{"formula": "monoclinic Ga2O3", "case": "defect pair of a Sn atom occupying a Ga lattice site and a Li atom occupying a Ga lattice site (SnGa–LiGa), charge +1, spin 1, on the Ga site with 4 O at a mean 1.84 Å and the Ga site with 6 O at a mean 2.00 Å, about Cs symmetry, nucleus: O with 2 Ga at 1.89 to 2.01 Å and 1 Li at 1.93 Å, with the most spin, mean of 2 alike", "xc": "HSE06", "oxygen-17 hyperfine interaction tensor eigenvalue closest to zero [MHz]": 33.6, "oxygen-17 hyperfine interaction tensor eigenvalue with the middle absolute value [MHz]": 34.8, "oxygen-17 hyperfine interaction tensor eigenvalue farthest from zero [MHz]": -156, "core correction A1c to the ¹⁷O Fermi-contact hyperfine coupling [MHz]": 54.3}
{"formula": "second activated complex formed as F⁻ breaks the Mo–O bond of MoO2(OH)-OMoO2OH (a cluster mimicking MoO3) in aqueous solution", "case": "4 further explicit waters, etchant at 1 mol/L, a path on which the metal first binds the new group; at this point: Mo-O breaks and H transfer", "xc": "ωB97M-V/SMD//B3LYP-D4", "Mo-O Wiberg bond order (bond to the leaving group)": 0.09, "central Mo atomic charge (IAO) [e]": 1.90, "IAO charge q(O) of the leaving atom [e]": -0.79}
{"formula": "OH adsorbed on the θ-phase CuAl2 (101) surface, Al/Cu-terminated", "case": "1.41 nm² surface supercell", "xc": "rev-vdW-DF2", "remark": "the surface itself rearranges; at best metastable in rev-vdW-DF2; lies above a mixture of thinner and denser layers in rev-vdW-DF2; may be far too high, as forms that rebuild the surface were set aside", "electron work function at a surface coverage of 10.7 nm⁻² [eV]": 3.55, "mean net charge per adsorbate from Bader analysis, coverage 10.7 per nm² [e]": -0.90, "electron work function at a surface coverage of 11.4 nm⁻² [eV]": 3.43, "mean net charge per adsorbate from Bader analysis, coverage 11.4 per nm² [e]": -0.88}
{"formula": "O-site F in amorphous In-Ga mixed oxide ([In]:[Ga] = 1:2)", "case": "on the oxygen site formerly bound to gallium at 1.85 and 2.21 Å and to indium at 2.12 and 2.19 Å", "xc": "HSE06", "remark": "a learned potential made the glass; not checked against measurements; one site in one model", "Fermi level, counted upwards from the conduction band minimum, at which the ion takes two electrons and parts into a neutral O vacancy and a distant ion (charge +1) [eV]": 0.30}
{"formula": "pristine (001) facet of monoclinic-phase HfO2", "case": "ordered monolayer of the carboxylic acid C13H10O2 (R-COOH → RCOO* + H*, R = biphenyl-4-yl, H* on a surface anion), coverage 3.79 molecules nm⁻², 2 per surface cell", "xc": "r²SCAN+rVV10 on rev-vdW-DF2 geometries", "remark": "not checked against measurements; the surface may rebuild to a lower form; includes a rearrangement of the surface", "per-molecule reaction energy ΔEr (from the uncoated surface and gaseous reactant, ΔEr < 0 favorable) [eV]": -3.38}
{"formula": "diamond cubic Si", "sg": "Fd-3m", "case": "B on Si's site next to N on Si's site, net spin 0 μB at charge 0 and 1 μB at charge -1", "xc": "HSE06", "remark": "such barriers missed their lab check, and real ones can be far lower", "height of the crossing point above the initial-state minimum in the configuration coordinate diagram, electron capture at q = 0 [eV]": 0.05, "electron capture barrier from Marcus theory (initial charge state 0) [eV]": 0.03}
{"formula": "amorphous In-Ga-Zn oxide (In:Ga:Zn = 2:2:1)", "case": "O atom (of a hydroxyl; neighbours Ga at 1.97 Å (which has 5 O), Ga at 1.99 Å (5 O), Zn at 2.37 Å (5 O); H at 0.990 Å; 0.99 Å from the defect) at interstitial H (charge +1; as a hydroxyl; nearest metals Ga at 2.3 Å, Ga at 2.5 Å, Ga at 2.5 Å, In at 2.6 Å and Zn at 3.0 Å), 1 eV broadening, energy scale calibrated to ZnO's measured peak", "xc": "r²SCAN with half a core hole", "remark": "not checked against measurements; a learned potential made the glass", "cross section at the 1st of 4 maxima in the O K-edge NEXAFS spectrum [Mb]": 0.93, "O K-edge absorption cross section at the 2nd of 4 peaks [Mb]": 1.30, "O K-edge XANES peak cross-section (peak 3 of 4) [Mb]": 0.99, "cross section at the 4th of 4 maxima in the O K-edge XANES [Mb]": 0.55}
{"formula": "reaction NiCp(NO)* → Ni(NO)* + (Cp)* on Si-terminated NiSi2(111) precovered with 7.8 H per nm²", "case": "1.15 nm² surface supercell", "xc": "optB88-vdW//rev-vdW-DF2", "remark": "the same calculation in rev-vdW-DF2 missed its lab check on clean surfaces' barriers; the layer rearranges into a higher form than its reference, and a lower one may exist; the path may rise further; only an estimate, as no saddle converged", "intrinsic activation energy of the surface step, from the adsorbed reactant [eV]": 1.34, "Ea,app (from the gas-phase reactant) [eV]": 0.74}
{"formula": "a-InGaZnO (In:Ga:Zn = 2:1:3)", "case": "O atom (bonded to 4 In at 2.11 to 2.22 Å), quenched, defect-free, sample ID 7", "xc": "r²SCAN with semicore states", "remark": "such values missed their lab check; a learned potential made the glass", "C_Q(¹⁷O) [MHz]": 2.19}
{"formula": "gaseous IrH(CO)", "case": "name: carbonylhydridoiridium", "xc": "binary-encounter-Bethe (BEB) theory on G0W0 levels//ωB97X-D3(BJ)", "remark": "not checked against measurements", "σ_ion (total, electron impact, 8 eV) [Å²]": 0.00507, "σ_ion (total, electron impact, 10 eV) [Å²]": 0.615, "σ_ion (total, electron impact, 12 eV) [Å²]": 1.61, "σ_ion (total, electron impact, 15 eV) [Å²]": 3.07, "σ_ion (total, electron impact, 20 eV) [Å²]": 5.44, "σ_ion (total, electron impact, 30 eV) [Å²]": 8.54}
{"formula": "3-atom Mn cluster on bare C54-TiSi2(001)", "case": "lowest-energy isomer identified, without surface reaction", "xc": "RPBE", "remark": "the same calculation in r2SCAN+rVV10 missed its lab check; rests on an intact structure that is metastable against reacting with the surface; the thin slab distorts; the surface is metastable, as it has a lower form", "energy per atom to break the cluster up completely into isolated adatoms on the surface [eV]": 0.54, "detachment energy of one atom to an isolated adatom [eV]": 0.88, "energy released per atom on forming the adsorbed cluster from free gas-phase atoms (positive if exothermic) [eV]": 2.71}
{"formula": "dissociation of adsorbed SiH2Cl2 into adsorbed SiH2Cl and adsorbed Cl on Ni-terminated δ-Ni2Si(100), axes ordered b < a < c, at a PF3 precoverage of 2.9 nm⁻²", "case": "1.05 nm² surface supercell", "xc": "optB88-vdW//rev-vdW-DF2", "remark": "not checked against measurements; the layer rearranges into a higher form than its reference, and a lower one may exist; it may split as it lands", "energy of reaction with all species adsorbed separately [eV]": -0.46}
{"formula": "amorphous oxide of In and Zn in the atomic ratio 1:3", "case": "O atom (of a hydroxyl; neighbours Zn at 1.97 Å (which has 5 O), Zn at 2.00 Å (4 O), Zn at 2.02 Å (4 O); H at 1.000 Å; 1.0 Å from the defect) at interstitial H (charge -1; as a hydroxyl; nearest metals Zn at 2.2 Å, Zn at 2.4 Å, Zn at 2.5 Å, Zn at 2.5 Å and Zn at 2.6 Å)", "xc": "HSE06 ΔSCF on r²SCAN geometries", "remark": "a learned potential made the glass; it may ionize in a larger cell; metals trap two of the electrons, and in HSE06 such forms are almost never as stable as charge +1; without the cell's charged background, about 0.2 eV higher per unit of positive charge", "O 1s core-level binding energy shift relative to the O average in the defect-free film [eV]": 1.03}
{"formula": "cleavage of the Ge-H bond of Ge(SiH3)3-H (a cluster model of SiGe) by OH⁻ with N(CH3)4⁺ in aqueous solution", "case": "with 3 extra waters treated explicitly, 1 mol L⁻¹ preassembled etchant, direct pathway involving no adduct", "xc": "ωB97M-V/C-PCM//B3LYP-D4", "remark": "this method missed its lab check; no saddle was found, so a constrained structure stands in for it", "Gibbs energy at 25 °C of transition state 1 (Ge–O formation with Ge–H scission) with respect to the infinitely separated reactants [kJ/mol]": 120.3}
{"formula": "AlN", "case": "defect pair of a N monovacancy and a Mg atom occupying an Al lattice site (VN–MgAl), charge -1, spin 1/2, about Cs symmetry, nucleus: Mg with 3 N at 2.03 to 2.07 Å, part of the defect, 3.0 Å from the atom with the most spin", "xc": "PBEsol on HSE06 geometries", "²⁵Mg quadrupolar coupling constant CQ [MHz]": 10.0, "integrated spin magnetization in the atom's Voronoi volume [electrons]": 0.060}
{"formula": "a single Pt adatom on Ta(110) under 3% of biaxial compression", "xc": "r²SCAN+rVV10", "dTS(ad–Ta), shortest, lowest-barrier hop [Å]": 2.48, "height above the topmost atom of the clean surface at the saddle point of the lowest-barrier hop [Å]": 1.92, "net Bader charge at the saddle point of the lowest-energy hopping path [e]": -1.00, "unsigned Hirshfeld spin moment of the adatom in the transition state for the easiest hop [Bohr magnetons]": 0.00}
{"formula": "free-standing (001) slab of monoclinic (P21/c) ZrO2 with 6 cation layers", "case": "2×1 cell, bare, 1 Ge_Zr per 54 Å² cell, dopants in the second cation layer", "xc": "r²SCAN on r²SCAN+rVV10 geometries", "remark": "not checked against measurements", "dopant solution energy (source: rutile GeO2, sink: monoclinic ZrO2) [eV per Ge]": 0.308, "change in vacuum-level discontinuity on dopant incorporation (surface near the dopants minus remote surface) [eV]": 0.14}
{"formula": "an O vacancy with added Cl near the interface of Al2O3 on Al0.25Ga0.75N(0001)", "case": "0.8 Å into the amorphous Al2O3 from interface 1, the Ga face, (0001), of Al0.25Ga0.75N against Al2O3", "xc": "HISS", "remark": "one site in one model; a nearby site is lower; a lower state of another sort isn't counted; a lower structure may be missing; not checked against measurements", "energy of reaction for passivation, with the atomic chemical potential fixed by Cl2 molecules and EF at the centre of the Al0.25Ga0.75N band gap (negative if energy is released) [eV]": -1.19, "ΔEr of passivation by HCl releasing 1/2 H2 (ΔEr < 0 exothermic), EF = midgap of Al0.25Ga0.75N [eV]": -0.17}
{"formula": "CuAu-ordered Ga0.5Al0.5As", "sg": "#115", "case": "K atom occupying a Ga lattice site (KGa), ordered alloy", "xc": "DD-RSH-CAM", "remark": "a charge may not be stable; unreliable, as a larger cell changes the relaxation energy greatly", "lattice relaxation energy for hole capture by the -2 charge state [eV]": 0.21, "⟨ħω⟩ (h⁺ capture, initial q = -2) [meV]": 22}
{"formula": "cyclo[CCHCHCHCH] adsorbed on Al-terminated NiAl(100)", "xc": "r²SCAN+rVV10//rev-vdW-DF2", "remark": "the same calculation in rev-vdW-DF2 missed its lab check", "ΔE_form (ref. CH4(g) and H2(g)) [eV]": 5.07}
{"formula": "HBr adsorbed on bare 4H-SiC(11-20)", "case": "coverage 0.93 per nm², intact", "xc": "rev-vdW-DF2//r²SCAN+rVV10", "remark": "the same calculation in r2SCAN+rVV10 missed its lab check; at best metastable, as a reacted form is lower in r2SCAN+rVV10", "E_ads (negative for stable adsorption) [eV]": -0.57}
{"formula": "the reaction MoH2(EtCp)2* → MoH(EtCp)2* + H* on Mo(110) precovered with 9.1 H per nm²", "case": "1.75 nm² cell", "xc": "harmonic transition-state theory on r²SCAN+rVV10//rev-vdW-DF2", "remark": "the same calculation in rev-vdW-DF2 missed its lab check on clean surfaces' barriers; an adsorbate's ring lies on the surface, and has nearly left its metal; may be too fast, as any rise to the separated fragments isn't counted", "base-10 logarithm of the forward reaction rate constant in s⁻¹ at 200 °C": 10.5, "base-10 logarithm of the forward reaction rate constant in s⁻¹ at 300 °C": 10.9, "base-10 logarithm of the forward reaction rate constant in s⁻¹ at 400 °C": 11.2}
{"formula": "cubic Y2O3", "sg": "Ia-3", "case": "Ge on Y's site, charge 0, spin 1/2, on the Y site with 6 O at a mean 2.28 Å, about C3 symmetry, nucleus: Ge with 3 O at 1.89 Å, part of the defect and with the most spin", "xc": "PBEsol on HSE06 geometries", "remark": "this charge is never the stable one; the isotropic part lacks core polarization", "isotropic component of the germanium-73 hyperfine tensor [MHz]": -857, "⁷³Ge anisotropic hf coupling A_aniso (A∥ = A_iso + 2A_aniso) [MHz]": -11.4}
{"formula": "amorphous Ga-Zn oxide (Ga:Zn = 2:1)", "case": "Ga atom (bonded to 4 O; 2.58 Å from the defect) at interstitial H (charge +1; as a hydroxyl; nearest metals Zn at 2.4 Å, Ga at 2.4 Å, Ga at 2.6 Å, Zn at 2.6 Å and Ga at 2.8 Å)", "xc": "r2SCAN", "remark": "such values missed their lab check; a learned potential made the glass; includes a lasting rearrangement of the glass", "C_Q (e²qQ/h) of ⁷¹Ga [MHz]": 19.8, "EFG asymmetry parameter η": 0.27}